Computed values

Calculations on neutral Au on the Si site (3-fold site) in Y$_2$Au$_2$Si$_3$ (P2$_1$/m, monoclinic) (28 atoms per supercell) with r2SCAN yield a mean outward NN displacement Δr around the defect of 0.103 angstrom and a displacement d$_{max}$ of the most displaced host atom of 0.272 angstrom. Calculations on a P atom occupying a N lattice site (site 1 of 4) in HfNbCN (P4mm, tetragonal) (P doping level: 25%) with r2SCAN yield a DOS within ~0.4 eV of E$_F$ of 0.327 states/eV per atom. With HSE12, we obtain for VFeF$_6$ (R$\bar{3}$, rhombohedral) (remark: doubtful) a calculated max. energy gap near E$_F$ of 3.284 eV. Calculations on a neutral Cu vacancy (site 4 of 4) in PtPd2Cu9 (P4/mmm) (48-atom cell, from the pure elements) with BEEF-vdW (remark: doubtful: it includes the strain energy of another functional's geometry) yield a ΔE$_f$ of 0.96 eV. With AM05, we obtain for the (110) face of LaTa$_2$Fe$_3$ (P4/mmm, tetragonal) (4.3 Å thick film) a DOS within ~0.2 eV of E$_F$ of 1.131 states/eV per atom, a spin polarisation near the Fermi level of -30.56 % and a largest atomic spin magnetic moment of 1.696 μ_B. With PBEsol, we obtain for the (110) face of RuPdZnGa (F$\bar{4}$3m, cubic) (6.4 Å thick film) a surface energy σ of 1.83 J m⁻². Calculations on ZrIn$_{15}$S$_{16}$ (Cm, monoclinic) with PBEsol yield a lattice parameter a of 7.898 angstrom, a unit-cell parameter b of 15.76 angstrom and a c of 11.35 angstrom. Calculations on neutral Nb on the Co site (site 6 of 6) in Nb$_3$MoCo$_8$ (Cm, monoclinic) (vs. pure elements, 36 atoms/cell) with SOGGA (remark: doubtful: it includes the strain energy of another functional's geometry) yield a ΔE$_f$ of 0.26 eV.